formula & space group & theory & remark & mixing enthalpy with respect to I4/mmm Rb4OBr2 and I4/mmm Cs4OBr2 [meV per atom] \\
\hline
Rb2Cs2OBr2 & I4/mmm, no. 139 & DFT-LDA & doubtful: it includes the strain energy of another functional's geometry & -32.08 \\
RbCs3OBr2 & Immm, no. 71 & PBE0-1/3 & doubtful: it includes the strain energy of another functional's geometry & -10.15 \\